Calculated properties

According to HISS, Ga substituting for Sn in PdAu2Sn3 (R-3c) (16.7% Ga) has an electronic density of states near the Fermi level (within about 0.4 eV) of 0.281 states/eV per atom. At the DFT-r2SCAN level, neutral antisite Co on the Ag sublattice (Co_Ag) in Mo6CoAg (Pm-3) (32-atom supercell) shows an electronic density of states near the Fermi level (within about 0.4 eV) of 0.852 states/eV per atom, a spin polarization ratio near the Fermi energy of -13.53 % and a largest atomic spin magnetic moment of 1.706 μB. According to r²SCAN+rVV10, Ti3Ni2Al (P4/mmm) has an electronic density of states near the Fermi level (within about 0.4 eV) of 1.002 states/eV per atom. At the WC level, Ge replacing Mo (Ge_Mo) (6-fold site) in Mo3B2 (P4/mbm) (doped with 16.7% germanium) shows an electronic density of states near the Fermi level (within about 0.4 eV) of 0.487 states/eV per atom. According to r²SCAN+D3(BJ), a neutral Si-on-Al antisite in YAlSi (I41md) (30-atom cell) has an electronic density of states near the Fermi level (within about 0.4 eV) of 0.290 states/eV per atom. According to DFT-HSE06, Sb replacing Sn (Sb_Sn) (next to 2 Bi, 6 Sc and 4 Sn) in Sc2Sn3Bi (I41/amd) (substitution level 1/12) has an electronic density of states near the Fermi level (within about 0.4 eV) of 0.379 states/eV per atom. At the DFT-r2SCAN level, Au replacing Pd (Au_Pd) (10-fold site) in Ca2Pd6Sb (C2/m) (substitution level 1/24) shows an electronic density of states near the Fermi level (within about 0.4 eV) of 0.453 states/eV per atom. At the r²SCAN+SOC level, neutral He at an interstitial site (He_i) in Sr3YIr8 (Cm) (36-atom supercell) shows an electronic density of states near the Fermi level (within about 0.4 eV) of 0.772 states/eV per atom. According to r²SCAN+SOC, Si replacing Nb (Si_Nb) in niobium monosulfide (P3m1) (substitution level 1/18) has an electronic density of states near the Fermi level (within about 0.4 eV) of 0.577 states/eV per atom. According to DFT (LDA), Au replacing Al (Au_Al) in Co2AlSi2 (P-3m1) (substitution level 1/6) has an electronic density of states near the Fermi level (within about 0.4 eV) of 0.397 states/eV per atom. At the DFT-r2SCAN level, Gd replacing Y (Gd_Y) in YIrZn (P31m) (substitution level 1/9) shows an electronic density of states near the Fermi level (within about 0.4 eV) of 0.448 states/eV per atom, a spin polarization ratio near the Fermi energy of 1.94 %, a total spin magnetic moment of the cell of 7.145 μB and a largest atomic spin magnetic moment of 7.076 μB. According to DFT-r2SCAN, As replacing Si (As_Si) (5-fold site) in Ca2Pt4GaSi3 (C222) (substitution level 1/9) has an electronic density of states near the Fermi level (within about 0.4 eV) of 0.387 states/eV per atom.